First-principles data

| compound | space group | case | method | remark | surface energy [J/m2] |
|---|---|---|---|---|---|
| (110)-oriented Zr3Nb2N5 surface | C2/m | 12.0 Å film | WC | doubtful: it includes the strain energy of another functional's geometry | 2.63 |
| (100)-oriented Ti4NbN4 surface | I4/m | 6.7 Å film | HSE03 | doubtful: it includes the strain energy of another functional's geometry | 2.41 |
| (0001)-oriented Pt2NiCu9 surface | P-3m1 | 18.8 Å film | SevenNet-0 (machine-learned potential) | - | 1.30 |
| (010)-oriented Ni3Sb2As2 surface | P21/c | 15.9 Å film | BLYP | doubtful: it includes the strain energy of another functional's geometry | 0.46 |
| (100)-oriented Pb3CdS4 surface | Imm2 | 6.1 Å film | PET-MAD-S 1.6 (machine-learned potential) | - | 0.63 |
| (110)-oriented Ba2Hf3O8 surface | C2/m | 5.7 Å film | DFT (PBEsol) | - | 0.95 |
| PdAuBi6 | R-3 | (11-20) surface, 7.0 Å film | HISS | doubtful: it includes the strain energy of another functional's geometry | 0.34 |
| CoAsS | Pca21 | (010) surface, 11.0 Å film | HSEsol | doubtful: it includes the strain energy of another functional's geometry | 1.63 |
| (0001)-oriented Ag3Te surface | P63/mmc | 7.1 Å film | mBEEF | doubtful: it includes the strain energy of another functional's geometry | 0.43 |
| (110)-oriented Ru4Ni surface | Immm | 8.6 Å film | DFT-LDA | doubtful: it includes the strain energy of another functional's geometry | 2.89 |
| (11-20)-oriented HfZrCTe surface | P-3m1 | 3.5 Å film | hybrid DFT (HSE06) | doubtful: it includes the strain energy of another functional's geometry | 1.28 |
| (10-10)-oriented Zr3Ti3Ge2Si surface | P-62m | 18.2 Å film | hybrid DFT (HSE06) | doubtful: it includes the strain energy of another functional's geometry | 2.33 |
| (11-20)-oriented CsPtF6 surface | R-3m | 4.0 Å film | DFT (r2SCAN) | - | 0.11 |
| TiRuO4 | P21/c | (001) surface, 9.7 Å film | TM | doubtful: it includes the strain energy of another functional's geometry | 1.52 |
| (001)-oriented MgZrRh surface | Pnma | 8.2 Å film | hybrid DFT (HSE06) | doubtful: it includes the strain energy of another functional's geometry | 1.74 |
| (110)-oriented Ba2As surface | Fm-3m | 8.2 Å film | hybrid DFT (HSE06) | doubtful: it includes the strain energy of another functional's geometry | 0.48 |
| Lu2Te3 (lutetium(III) telluride) | Fddd | (001) slab, 6.3 Å film | DFT (PBEsol) | - | 0.49 |
| (101)-oriented ordered Ti2Ge0.5Si0.5 surface | P4/mcc | 7.7 Å film | MACE-MPA-0 (machine-learned potential) | - | 1.82 |
| (110)-oriented Zr4ZnIn surface | C2/m | 14.5 Å film | BEEF-vdW | doubtful: it includes the strain energy of another functional's geometry | 1.52 |
| (10-10)-oriented SrPd2In surface | P63/mmc | 7.9 Å film | PET-OMat-S (machine-learned potential) | - | 0.94 |
| (010)-oriented Ba2ThCu2S5 surface | C2/m | 4.1 Å film | DFT (r2SCAN) | - | 0.62 |
| ScZr4In5 | P4/mmm | (110) surface, 8.8 Å film | DFT (r2SCAN) | - | 1.29 |
| (11-20)-oriented CsZnAs surface | P-6m2 | 10.6 Å film | vdW-DF3-opt1 | doubtful: it includes the strain energy of another functional's geometry | 0.42 |
| YMoN3 | P21/m | (110) surface, 8.9 Å film | DFT (r2SCAN) | - | 0.94 |
| (010)-oriented Ta3Mo surface | P21/m | 9.2 Å film | PET-OMat-S (machine-learned potential) | - | 2.41 |
| (100)-oriented Mn4Co3Ni surface | I4/mmm | 10.0 Å film | PET-OMat-S (machine-learned potential) | - | 2.25 |
| (110)-oriented MgAuSb surface | F-43m | 11.4 Å film | DFT (r2SCAN) | - | 0.69 |
| (11-20)-oriented Rb2LiRhBr6 surface | P-3m1 | 14.5 Å film | r2SCAN+SOC | doubtful: it includes the strain energy of another functional's geometry | 0.16 |
| (010)-oriented ordered Mg0.4Cd0.4Zn0.2S surface | Cm | 8.0 Å film | vdW-DF3-opt2 | doubtful: it includes the strain energy of another functional's geometry | 0.60 |
| SrPt2CuGa | I-4m2 | (100) surface, 4.2 Å film | DFT (r2SCAN) | - | 1.10 |
| (100)-oriented KSrBr3 surface | Cmcm | 8.8 Å film | vdW-DF-C09 | doubtful: it includes the strain energy of another functional's geometry | 0.43 |
| (100)-oriented SrAl2TiO6 surface | C2/c | 7.8 Å film | MACE-MPA-0 (machine-learned potential) | - | 0.43 |